formula  space group  case  method  remark  result
4H-SiC  P63mc  interstitial Zn, 4H polytype, charge +2, no free-carrier scattering, averaged over directions  r²SCAN + T-matrix and Boltzmann transport  this method missed its lab check on dopants that give free carriers; the defect's scattering is probably a little low; rough, as it's largely extrapolated to long waves  phonon thermal conductivity at 300 K and a defect density of 1 × 10²¹ cm⁻³ 67.4 W/m·K
ZnInGaO4  R3m, No. 160  antimony-on-zinc substitution, orientationally averaged, ordered configuration, 1×10²⁰ cm⁻³ defects in the +1 charge state, without scattering by free carriers  HSE06 (partly with r²SCAN force constants) + T-matrix and Boltzmann transport  the same calculation in r2SCAN missed its lab check on dopants that give free carriers; the defect's scattering is probably a little low; the real, disordered material conducts heat much less well  lattice thermal conductivity at 300 K with a boundary scattering length of 20 nm 4.68 W/m·K; lattice thermal conductivity at 300 K with a boundary scattering length of 100 nm 6.78 W/m·K; lattice thermal conductivity at 300 K with a boundary scattering length of 1000 nm 9.05 W/m·K